Formula  Symmetry  Case  Method  Remark  Result  measured
Ga$_{6}$SSe$_{2}$Te$_{3}$  Cm  -  HSE06+D3(BJ)  -  calculated widest band gap in the vicinity of the Fermi level 1.390 eV; calculated gap between the highest occupied and lowest unoccupied levels 1.390 eV  -
AlC$_{2}$Ta  P3m1  Ga at the Al position ($\mathrm{Ga_{Al}}$), 1 in 9  MACE-MPA-0 (machine-learned potential)  doubtful  energy of substitution 1.25 eV  -
AgIn$_{4}$Ni  P4/mmm  neutral antisite In on the Ni sublattice ($\mathrm{In_{Ni}}$), 24-atom cell, from the pure elements  hybrid DFT (HSE06)  doubtful: it includes the strain energy of another functional's geometry  formation energy E$_{f}$ 1.21 eV  -
8H-CSi  P6$_{3}$mc  Fe at the Si position ($\mathrm{Fe_{Si}}$) (site 1 of 4), 12.5% Fe  hybrid DFT (HSE06)  -  calculated widest band gap in the vicinity of the Fermi level 1.004 eV; calculated gap between the highest occupied and lowest unoccupied levels 1.004 eV  undoped CSi (8H, P63mc): band gap 2.86 eV (indirect, exciton gap)
Sr2Rh4AgSn3  P-4m2  neutral Ag-on-Rh antisite (site 2 of 3), 30-atom cell, from the pure elements  r2SCAN+rVV10  -  formation energy E$_{f}$ 1.17 eV  -
B$_{4}$Ca$_{2}$Ir$_{5}$  Fmmm  -  TM  -  near-Fermi-level density of states (DOS, window half-width ≈ 0.4 eV) 0.332 states/eV per atom  -
In6Ga2Se7S  P3m1  neutral S-on-Ga antisite (next to 1 In and 3 S), 48-atom cell  r2SCAN+rVV10  -  calculated widest band gap in the vicinity of the Fermi level 0.791 eV; calculated gap between the highest occupied and lowest unoccupied levels 0.000 eV  -
YScAsTe  R3m  -  r2SCAN+D3(BJ)-ATM  -  volume per atom 24.6 Å3/atom  -